First-principles data

Formula & System & Method & Shortest bond from adsorbate H to surface Ru [Å] & H-H bond length within the adsorbate [Å] \\
\hline
H2 adsorbed on Ru(0001) precovered with 1.3 dmpd per nm² & 1.59 nm² cell, dmpd: 2,4-dimethylpentadienyl & rev-vdW-DF2 & 1.71 & 0.96 \\